DFT results

According to ωB97M-V/C-PCM//B3LYP-D4 with no outer waters, the aqueous binding of HPO₄²⁻ to [Sr(H₂O)₉]²⁺ yielding [Sr(HPO₄)(H₂O)₇] + 2 H₂O (ligand, in any protonation state: phosphate) (remark: the same calculation in ωB97M-V/SMD missed its lab check) has a log K for binding at 25 °C of 14.2.
According to rev-vdW-DF2, Co(PF₃)₄(ads) on CoSi(100) with Co/Si termination (remark: some starts fell apart, so it may be short-lived) has a q_ads (Bader) of -0.75 e, a work-function difference between the surface with and without the adsorbate, one adsorbate per 1.56 nm² of 0.79 eV and a wavenumber of the stiffest harmonic adsorbate mode of 863 cm-1.
At the r²SCAN + Boltzmann transport with a constant mean free path level, YRhSn (P6̄2m, no. 189) (r2SCAN-optimized geometry) (remark: this method missed its lab check; a component's sign depends on the scattering that is assumed; so anisotropic that a polycrystal's value can lie far from the mean) shows a weak-field ordinary Hall coefficient at 295 K with the magnetic field along the a axis of -0.327 ×10⁻¹⁰ m³/C, an ordinary weak-field Hall coefficient at 295 K with the field along the c axis (negative for electron-like carriers) of 11.5 ×10⁻¹⁰ m³/C and an orientationally averaged weak-field ordinary Hall coefficient at 295 K of 3.61 ×10⁻¹⁰ m³/C.
At the r²SCAN+rVV10 level, the band of the rock of SiH3 bonded to Ge (2 modes per cell) at the reacting site after the step Si2H6(g) → SiH3* + SiH3* (at the two atoms of one dimer (bare Si and bare Ge)) on otherwise H-covered Si(001)-2×1 (2.4 nm² cell) (remark: not checked against measurements; this method's intensities are noisy on Si and Ge, and weak ones by twofold or more; the product may have lower forms) shows an IR intensity per cell with the field normal to the surface of 0.1 km/mol.
At the B2GP-PLYP-D3(BJ)//ωB97X-D3(BJ) level, the Re–Br bond in gas-phase ReBr (remark: not checked against measurements; includes a large, rough spin-orbit shift; a ground state's spin is unsure) shows a 0 K bond dissociation energy of 2.51 eV.
According to HSE06 on r²SCAN geometries, an O atom (neighbours Ga at 1.84 Å (which has 3 O), Ga at 1.86 Å (4 O), Zn at 1.87 Å (4 O); 2.96 Å from the defect) at an O vacancy (charge 0; the missing O was bonded to 3 Ga; nearest metals Ga at 1.5 Å, Ga at 1.6 Å, Ga at 2.2 Å, Ga at 3.4 Å and Ga at 3.7 Å) in amorphous gallium-zinc oxide (5:1 Ga:Zn) (remark: such values missed their lab check; a learned potential made the glass) has a ¹⁷O quadrupolar coupling constant C_Q of 5.45 MHz and an EFG asymmetry parameter η of 0.44.
At the r²SCAN level, an O atom (neighbours Zn at 1.95 Å (which has 4 O), In at 2.06 Å (5 O), In at 2.16 Å (5 O), In at 2.64 Å (6 O)) in In-Ga-Zn oxide (amorphous, 2:1:2 metal atomic ratio) (defect-free, melt-quenched sample 4) (remark: not checked against measurements; a learned potential made the glass) shows an O 1s XPS binding energy shift (initial-state approximation) referenced to the mean of all O sites in the defect-free film of 0.21 eV.
At the r²SCAN+rVV10 on r²SCAN geometries level, an extra Li atom in hydrogenated amorphous silicon nitride (SiN:H) with 20% H (charge +1, mean over cells) (remark: not checked against measurements; the glass is a bond-switching model) shows a barrier for 10 Å migration out of its deepest site of 1.14 eV.
According to r²SCAN, Cl on O's site in amorphous InGaZnO4 (at an O site originally bonded to Zn at 1.97 Å, In at 2.06 Å, In at 2.20 Å, In at 2.21 Å) (remark: a learned potential made the glass; not checked against measurements; one site in one model) has a (-1/+1) charge transition level below the CBM of -0.63 eV.
According to LAK on r²SCAN geometries, a Ga atom (with a share of the trapped electrons; neighbours O at 1.89, 1.90 and 1.92 Å; nearest metal Ga at 2.50 Å; 1.72 Å from the defect) at an O vacancy (charge 0; the missing O was bonded to 3 Ga; nearest metals Ga at 1.5 Å, Ga at 1.7 Å, Ga at 2.5 Å, In at 3.0 Å and Ga at 3.3 Å) in amorphous indium-gallium oxide (1:1 In:Ga) (remark: such values missed their lab check; a learned potential made the glass) has a ⁷¹Ga quadrupolar coupling constant C_Q of 15.0 MHz and an EFG asymmetry parameter η of 0.81.
At the HSE06 on r²SCAN geometries level, an O atom (bonded to 1 In, 1 Ga and 1 Zn; to 1 In, 1 Ga and 2 Zn without the defect; 3.50 Å from the defect) at interstitial H (charge -1; as a hydroxyl; nearest metals Zn at 2.5 Å, Ga at 2.9 Å, In at 2.9 Å, Ga at 2.9 Å and In at 3.0 Å) in In-Ga-Zn oxide (amorphous, 3:1:2 metal atomic ratio) (remark: such values missed their lab check; a learned potential made the glass; it may ionize in a larger cell; metals trap two of the electrons, and in HSE06 such forms are almost never as stable as charge +1) shows a ¹⁷O quadrupolar coupling constant C_Q of -3.23 MHz.
At the a collision-limit estimate on CCSD(T)//PBE0-D3(BJ) level, the gas-phase reaction Ru(MeCp)2 → Ru(MeCp) + MeCp (remark: not checked against measurements) shows an upper bound on log10(k∞/s⁻¹) at 200 °C of -44.8, an upper bound on log10(k∞/s⁻¹) at 300 °C of -33.2 and an upper bound on log10(k∞/s⁻¹) at 400 °C of -25.0.
According to LC-ωPBE-D3(BJ)/SMD//B3LYP-D4, the solution-phase reaction HCl + GeH₂(GeH₃)₂ → GeHCl(GeH₃)₂ + H₂ (solvent: water) (1 mol dm⁻³ in pure water, undissociated forms, no explicit solvent) (remark: checked against only a few measurements) has a free energy of reaction ΔGr (T = 25 °C) of -44.9 kJ mol⁻¹.
At the rev-vdW-DF2 level, solid Ga2(hmds)2(C7H17N2)2H2 (C7H17N2 has SMILES CN(C)CC(C)(C)C[NH-]) (P21/c molecular crystal with 2 formula units in the primitive unit cell) shows an average gallium–nitrogen bond length of 1.979 Å, a shortest intermolecular d(H···H) of 2.17 Å, a shortest non-bonded C...H distance between molecules of 2.88 Å and a shortest intermolecular d(C···C) of 3.53 Å.
According to B2GP-PLYP-D3(BJ)//ωB97X-D3(BJ), the CH₃⁺ + C₂H₅ + 2e⁻ fragmentation channel of gas-phase C₃H₈ under electron impact (parent molecule: propane) (remark: this method's mean absolute error is over its lab check's limit) has a thermodynamic threshold (T = 0 K) of 13.43 eV.
According to r²SCAN, O interstitial in amorphous In-Ga-Zn-O (In:Ga:Zn = 5:1:6) (net charge -1, bond distances: O-Ga 1.91 Å, O-In 2.14/2.20 Å) (remark: a learned potential made the glass) has a q_Bader of that O of -1.02 e.
According to HSE06 (relaxed in HSE06), O interstitial in amorphous In-Ga-Zn-O (In:Ga:Zn = 4:1:1) (at a site where it rests at charge 0 as a peroxide ion, with O bonded to In at 2.12 Å, Ga at 2.18 Å, and O bonded to Zn at 1.97 Å, In at 2.12 Å) (remark: a learned potential made the glass; not checked against measurements, and a related check on crystals missed; one site in one model; includes a lasting rearrangement of the glass; a lower form of another sort isn't counted; the glass itself moved as HSE06 relaxed it) has an effective correlation energy U_eff of -0.62 eV.
According to r²SCAN ΔSCF, a Hf atom (bonded to 7 O at 2.08 to 2.83 Å; 2.3 Å from the defect's centre; 3.0 Å into the amorphous HfO2 from the electrode's outer plane) at an O vacancy (4.3 Å into the amorphous HfO2 from the electrode's outer plane) in a stack of TiN(001)–amorphous HfO₂–TiN(001) junction (remark: atoms' shifts narrowly missed their lab check; one small model of the interface; the stack has a lower, rebuilt form; without the defect, a final state screened by an electron from the metal, up to 1 eV under the poorly screened one; a final state screened by an electron from the metal, up to 1 eV under the poorly screened one; the frozen core made Hf's shifts 21% too large in test molecules) has a Hf 4f chemical shift relative to the same atom in the absence of the defect of -0.27 eV.
According to harmonic transition-state theory on rev-vdW-DF2, the reaction CH3CC* → CH2CC* + H* on W(110) (remark: this method missed its lab check on barriers) has a 200 °C forward rate constant, log10(k/s⁻¹) of 6.6, a 300 °C forward rate constant, log10(k/s⁻¹) of 7.7, a 400 °C forward rate constant, log10(k/s⁻¹) of 8.5 and a log₁₀(k_−1/s⁻¹), reverse step, per site with θ = 1 for each reacting adsorbate, T = 300 °C of 7.9.
At the r²SCAN+rVV10 level, polar orthorhombic (Pca21) Hf0.5Zr0.5O2 with Ti on 6.25% of the cation sites ((111) film at 0% biaxial strain, one quasi-random Hf15Zr15Ti2O64 cell, single domain, axis 1 the long one and 3 along the polarization as counted from fluorite) (remark: not checked against measurements) shows an elastic stiffness C44 of 90 GPa, an elastic stiffness C55 of 86 GPa and an elastic stiffness C66 of 129 GPa.
At the r²SCAN+rVV10//rev-vdW-DF2 level, the dissociation of adsorbed CHNH into adsorbed CH and NH on Si-terminated C49 TiSi₂(021) (lattice parameters a < c < b) (remark: not checked against measurements) shows a reaction energy for separately adsorbed reactants and products of -1.36 eV.
According to optB88-vdW//r²SCAN+rVV10, the reaction O-H* + WCl5 → O-WCl4* + HCl at a full inhibitor layer of acetylacetone (enol) (bound by Hacac + OH* → C5H7O2* + H2O; 3.6 per nm²), less one molecule per cell, on a-Al₂O₃ with a surface OH coverage of 7.2 per nm² (surface cell area 1.11 nm²) (remark: not checked against measurements; a product has no bond to the surface, and might desorb; a surface atom is drawn up, over an unknown barrier; one patch of a glass that a learned potential made; the slab has a lower form) has a reaction energy to the adsorbed products, relative to the separated reactants of -2.01 eV and an energy of the separated products relative to the separated reactants of -1.57 eV.
According to HSE06, nitrogen vacancy near the interface of (0001)-oriented GaN with Al₂O₃ (1.5 Å inside GaN from its Ga-polar (0001) interface with Al₂O₃ (interface 1), bonded to 4 Ga) (remark: one site in one model; a metastable level; the defect moves or rebonds away from this site; includes a wider rearrangement of the stack; this method missed its lab check) has an ε(+2/+1) − E_VBM, GaN of 0.92 eV, a conduction band minimum of GaN minus the (+2/+1) charge transition level of 2.29 eV, a (+2/+1) charge transition level above the VBM of amorphous Al₂O₃ of 1.33 eV and a (+2/+1) charge transition level below the CBM of amorphous Al₂O₃ of 4.10 eV.
According to ωB97M-V without VV10//ωB97X-D3(BJ), gaseous Pt(MeCp)Me (name: methyl(methylcyclopentadienyl)platinum) (remark: a ground state's spin is unsure) has a net dipole moment of 1.47 D.